| crystal | space group | system | functional | remark | result | experiment |
|---|---|---|---|---|---|---|
| orthorhombic YF₃ | - | Bᵢ diffusion, 3+ charge state | RPA+ on HSE06's orbitals | this method missed its lab check | E_m along [0 1 0] 1.31 eV | - |
| zinc-blende InP | - | Alᵢ diffusion, 1+ charge state | HSE06 | - | 3D migration barrier 0.88 eV | - |
| zinc-blende GaSb | - | Sᵢ diffusion, neutral charge state | r2SCAN | The final single points moved r2SCAN's barrier by -0.23 eV, so it depends on the k-points, or on which electronic state a run finds | 3D migration barrier 0.81 eV | - |
| monoclinic HfO₂ | P2₁/c | Laᵢ diffusion, 3+ charge state | r2SCAN | In r2SCAN a form with the displaced host atom further from the guest, or the host further rearranged, lies up to 0.1 eV below the lowest compact form | E_m along [1 1 0] 2.03 eV; E_m (3D, upper bound) 2.79 eV | - |
| AlAs | F-43m | Mn migration by the interstitial mechanism, zinc-blende, charge +2, unpaired electrons: 5 | HSE06 | - | 3D migration barrier 0.92 eV | - |
| rutile SnO₂ | - | Fᵢ diffusion, 1+ charge state | RPA+ on HSE06's orbitals | this method missed its lab check | E_m along [1 1 0] 1.80 eV | - |
| tetragonal SrTiO₃ | I4/mcm | migration of the F(O)–V(O) pair, 3+ charge state | r2SCAN | The guest and the vacancy have formal charges of one sign, so they may repel, and be kept together only by the definition | 3D migration barrier 0.57 eV; energy of the highest-lying transition state in which the impurity atom moves 0.55 eV | - |
| Nb₃S₄ | P6₃/m | Sᵢ diffusion, path: the easiest | r2SCAN on a learned potential's paths | - | migration energy 0.70 eV | - |
| zinc-blende BAs | - | interstitial vanadium diffusion, 1+ charge state, unpaired electrons: 2 | HSE06 | this method missed its lab check | 3D migration barrier 2.48 eV | - |
| zinc-blende ZnTe | F4̄3m | Niᵢ diffusion, neutral charge state | r2SCAN | - | 3D migration barrier 0.40 eV | - |
| rutile TiO₂ | - | Ti diffusion via vacancies, 4- charge state | RPA+ on r2SCAN's orbitals | not checked against measurements | 1NN hop barrier (d = 2.95 Å) 1.76 eV | - |
| Al2O3 | - | Sc migration by the vacancy mechanism, corundum, on Al's site, paired with a vacancy of Al, charge -3 | r2SCAN | this method missed its lab check | 3D migration barrier 2.52 eV | - |
| tetragonal PdS | - | Pd diffusion via vacancies, ion charge: 2, path: the easiest | r2SCAN on a learned potential's paths | - | migration energy 1.74 eV | - |
| wurtzite GaN | P6₃mc | migration of the La(Ga)–V(Ga) pair, 3- charge state | r2SCAN | - | energy barrier for migration within the (0 0 1) plane 2.73 eV; E_m (3D, upper bound) 3.01 eV | - |
| Ag | Fm-3m | Co migration by the vacancy mechanism, fcc, on Ag's site, paired with a vacancy of Ag | r2SCAN | - | 3D migration barrier 0.68 eV; energy of the highest-lying transition state in which the impurity atom moves 0.68 eV; diffusion activation energy Q 1.54 eV; single-vacancy formation energy 0.86 eV; E_b (solute–vacancy, positive = attractive) 0.00 eV | Ag (Fm-3m): activation energy of diffusion = 60 kcal/mol, or 2.6 eV (for Co) |
| BN | - | S migration by the interstitial mechanism, hexagonal, charge -2 | RPA+ on r2SCAN's orbitals | this method missed its lab check | (0 0 1) in-plane migration barrier 0.89 eV | - |